First-principles data

PET-MAD-S 1.6 (machine-learned potential) gives LiCu₃ intermetallic (Pmm2) a volume of 11.6 Å³ per atom.

GGA-PBEsol predicts that Cu₃PS₄ (copper(I) tetrathiophosphate) (I4̄2m) has a hole mass (harmonic mean over directions) of 0.390 m_e, a shear modulus (Hill average) of 37.40 GPa, a Young's modulus (Hill average) of 99.16 GPa, an elastic constant C11 of 127.4 GPa and an elastic constant C12 of 76.82 GPa.

r²SCAN gives the zirconium titanium silicide ZrTiSi (I4/mmm) ((001)-plane biaxial strain: +2.4%, cell clamped out of plane) a density of states within about 0.2 eV of the Fermi level of 1.012 states/eV per atom, an energy relative to the unstrained cell of 18.85 meV/atom and a mean in-plane stress, positive in tension of 6.698 GPa.

r²SCAN predicts that Ti₄Ru₃Cu intermetallic (Pmmm) (in the Ti₄Co₃Cu lattice) (remark: without LO-TO splitting) has a highest zone-center phonon frequency of 328 cm⁻¹.

DFT-LDA predicts that MgV2Ga4 (I4/mmm) has a density of states within about 0.2 eV of the Fermi level of 0.529 states/eV per atom.

HSE gives BaCaOS (P63mc) (remark: doubtful) a hole mass (harmonic mean over directions) of 2.631 m_e.

r2SCAN+D3(BJ) gives 1T-platinum disulphide a calculated smallest direct gap of 1.031 eV.

TASK predicts that GaB₂NAs₂ (P3m1) has a calculated band gap of 0.55 eV.

DFT-LDA predicts that the titanium tantalum nitride Ti₂TaN₃ (I4/mmm) has a formation energy of -1.92 eV per atom.

r²SCAN predicts that the yttrium cobalt telluride Y₂Co₂Te (P6̄m2) (remark: doubtful) has a volume of 22.4 Å³ per atom.

TM gives Ta2W2Nb (I4mm) a volume of 16.9 Å³ per atom.

MGGAC predicts that Cs2PbMnBr6 (P-3m1) has a largest spin moment on one atom of 4.586 μB.

rev-vdW-DF2 predicts that Cu3Au-type NbIr₃ (under uniaxial strain of +3% in the [110] direction) has a density of states within about 0.2 eV of the Fermi level of 0.432 states/eV per atom, a mean Fermi velocity of 5.801 10⁵ m/s, an energy relative to the unstrained cell of 20.32 meV/atom and a uniaxial stress, positive in tension of 13.96 GPa.

r²SCAN gives Zr₆N₂O (P3̄1m) a density of states within about 0.2 eV of the Fermi level of 0.732 states/eV per atom.

GGA-PBEsol predicts that MgCdH₂O₂F₂ (Pm) has an elastic Debye temperature of 435.7 K.

r2SCAN+SOC gives the yttrium tantalum carbide YTaC₂ (R3̄m) a formation energy of -0.69 eV per atom.